formula & symmetry & system & method & remark & result \\
\hline
HfZrO$_{4}$ & P2$_{1}$ & point defect Al$_{i}$, ordered alloy & r2SCAN with HSE06 band edges + a polaron self-interaction correction & a lower state may be missing; a charge may not be stable & zero phonon line (hole capture at charge +2) 4.45 eV; relaxation energy (hole capture at charge +2) 1.08 eV; mean phonon energy (hole capture at charge +2) 61 meV; lower bound on the Huang Rhys factor (hole capture at charge +2) 17.8; classical barrier to nonradiative capture (hole capture at charge +2) 2.64 eV; emission width at 300 K (hole capture at charge +2) 0.66 eV \\
GaAl$_{7}$N$_{8}$ & Cm & point defect Cl$_{N}$, ordered alloy, Wyckoff position 4b coordinated by 3 Al and 1 Ga atoms at 1.90 Å on average & DD-RSH-CAM & - & zero phonon line (hole capture at charge +1) 4.92 eV; relaxation energy (hole capture at charge +1) 1.22 eV; mean phonon energy (hole capture at charge +1) 74 meV; lower bound on the Huang Rhys factor (hole capture at charge +1) 16.5; classical barrier to nonradiative capture (hole capture at charge +1) 2.80 eV; emission peak if radiative (hole capture at charge +1) 3.70 eV \\
cubic Sc$_{2}$O$_{3}$ & - & point defect As$_{Sc}$, site 8a, first coordination shell 6 × O, average site–O distance 2.12 Å & r2SCAN with HSE06 band edges & - & zero phonon line (electron capture at charge +1) 3.26 eV; relaxation energy (electron capture at charge +1) 1.24 eV; mean phonon energy (electron capture at charge +1) 58 meV; lower bound on the Huang Rhys factor (electron capture at charge +1) 21.3; classical barrier to nonradiative capture (electron capture at charge +1) 0.82 eV; emission width at 300 K (electron capture at charge +1) 0.70 eV \\
alpha-Si$_{3}$N$_{4}$ & P31c & point defect Zr$_{Si}$, substitutional on Wyckoff letter c (multiplicity 6), nitrogen coordination number 4, mean neighbour distance 1.74 Å & DD-RSH-CAM & - & zero phonon line (hole capture at charge -1) 5.62 eV; relaxation energy (hole capture at charge -1) 0.86 eV; mean phonon energy (hole capture at charge -1) 91 meV; lower bound on the Huang Rhys factor (hole capture at charge -1) 9.5; classical barrier to nonradiative capture (hole capture at charge -1) 6.57 eV; emission peak if radiative (hole capture at charge -1) 4.76 eV \\
InAl$_{7}$N$_{8}$ & Cm & point defect K$_{In}$, ordered alloy & DD-RSH-CAM & - & zero phonon line (electron capture at charge 0) 2.80 eV; relaxation energy (electron capture at charge 0) 0.86 eV; mean phonon energy (electron capture at charge 0) 68 meV; lower bound on the Huang Rhys factor (electron capture at charge 0) 12.6; classical barrier to nonradiative capture (electron capture at charge 0) 1.11 eV; emission peak if radiative (electron capture at charge 0) 1.95 eV \\
C-type Y$_{2}$O$_{3}$ & - & point defect Sn$_{Y}$, site 8a, first coordination shell 6 × O, average site–O distance 2.28 Å & DD-RSH-CAM & a charge may not be stable; the carriers may be the host's own; this method missed its lab check on levels & zero phonon line (hole capture at charge -2) 6.33 eV; relaxation energy (hole capture at charge -2) 1.38 eV; mean phonon energy (hole capture at charge -2) 44 meV; lower bound on the Huang Rhys factor (hole capture at charge -2) 31.4; classical barrier to nonradiative capture (hole capture at charge -2) 4.47 eV; emission peak if radiative (hole capture at charge -2) 4.96 eV \\
α-BeO & - & point defect N$_{O}$ & HSE06 & not checked against measurements & zero phonon line (electron capture at charge 0) 6.88 eV; relaxation energy (electron capture at charge 0) 1.71 eV; mean phonon energy (electron capture at charge 0) 104 meV; lower bound on the Huang Rhys factor (electron capture at charge 0) 16.3; classical barrier to nonradiative capture (electron capture at charge 0) 3.93 eV; emission peak if radiative (electron capture at charge 0) 5.18 eV \\
3C-SiC & F-43m & interstitial Ni & DD-RSH-CAM & a lower state may be missing; this method missed its lab check on levels & zero phonon line (hole capture at charge 0) 1.68 eV; relaxation energy (hole capture at charge 0) 0.45 eV; mean phonon energy (hole capture at charge 0) 92 meV; lower bound on the Huang Rhys factor (hole capture at charge 0) 4.9; classical barrier to nonradiative capture (hole capture at charge 0) 0.83 eV; emission peak if radiative (hole capture at charge 0) 1.22 eV \\
corundum (Al$_{2}$O$_{3}$) & - & point defect Nb$_{Al}$ & HSE06 & - & zero phonon line (electron capture at charge +2) 4.54 eV; relaxation energy (electron capture at charge +2) 1.25 eV; mean phonon energy (electron capture at charge +2) 99 meV; lower bound on the Huang Rhys factor (electron capture at charge +2) 12.6; classical barrier to nonradiative capture (electron capture at charge +2) 2.17 eV; emission peak if radiative (electron capture at charge +2) 3.29 eV \\
tetragonal PbTiO$_{3}$ & P4mm & point defect Cr$_{i}$ & HSE06 & a lower state may be missing; a less sure level; this method missed its lab check on levels & zero phonon line (electron capture at charge +3) 2.32 eV; relaxation energy (electron capture at charge +3) 0.59 eV; mean phonon energy (electron capture at charge +3) 62 meV; lower bound on the Huang Rhys factor (electron capture at charge +3) 9.6; classical barrier to nonradiative capture (electron capture at charge +3) 1.26 eV; emission peak if radiative (electron capture at charge +3) 1.73 eV \\
2H-MoS$_{2}$ & - & point defect Ti$_{Mo}$ & HSE06 & this method missed its lab check on levels & zero phonon line (hole capture at charge -2) 0.83 eV; relaxation energy (hole capture at charge -2) 0.02 eV; emission peak if radiative (hole capture at charge -2) 0.81 eV; emission width at 300 K (hole capture at charge -2) 0.07 eV \\
hexagonal La2O3 & P-3m1 & Ni on La's site & HSE06 & this method missed its lab check on levels & zero phonon line (hole capture at charge -2) 3.50 eV; relaxation energy (hole capture at charge -2) 1.45 eV; mean phonon energy (hole capture at charge -2) 45 meV; classical barrier to nonradiative capture (hole capture at charge -2) 0.72 eV; emission peak if radiative (hole capture at charge -2) 2.05 eV; emission width at 300 K (hole capture at charge -2) 0.72 eV \\
cubic diamond (C) & - & point defect W$_{C}$ & r2SCAN with HSE06 band edges & - & zero phonon line (electron capture at charge +1) 3.94 eV; relaxation energy (electron capture at charge +1) 0.19 eV; mean phonon energy (electron capture at charge +1) 97 meV; lower bound on the Huang Rhys factor (electron capture at charge +1) 1.9; classical barrier to nonradiative capture (electron capture at charge +1) 18.99 eV; emission width at 300 K (electron capture at charge +1) 0.32 eV \\
ScAl$_{7}$N$_{8}$ & Cm & point defect Re$_{Sc}$, ordered alloy & r2SCAN with HSE06 band edges & - & zero phonon line (hole capture at charge +1) 2.72 eV; relaxation energy (hole capture at charge +1) 0.68 eV; mean phonon energy (hole capture at charge +1) 75 meV; lower bound on the Huang Rhys factor (hole capture at charge +1) 9.1; classical barrier to nonradiative capture (hole capture at charge +1) 1.53 eV; emission width at 300 K (hole capture at charge +1) 0.56 eV \\
α-CaF$_{2}$ & - & point defect Sc$_{Ca}$ & HSE06 & this method missed its lab check on levels & zero phonon line (hole capture at charge 0) 7.59 eV; relaxation energy (hole capture at charge 0) 1.81 eV; mean phonon energy (hole capture at charge 0) 49 meV; lower bound on the Huang Rhys factor (hole capture at charge 0) 37.2; classical barrier to nonradiative capture (hole capture at charge 0) 4.60 eV; emission peak if radiative (hole capture at charge 0) 5.77 eV \\
YAG (Y3Al5O12) & Ia-3d & interstitial Na & DD-RSH-CAM & a lower state may be missing; the carriers may be the host's own; this method missed its lab check on levels & zero phonon line (hole capture at charge 0) 7.27 eV; relaxation energy (hole capture at charge 0) 1.13 eV; mean phonon energy (hole capture at charge 0) 60 meV; lower bound on the Huang Rhys factor (hole capture at charge 0) 18.7; classical barrier to nonradiative capture (hole capture at charge 0) 8.37 eV; emission peak if radiative (hole capture at charge 0) 6.14 eV \\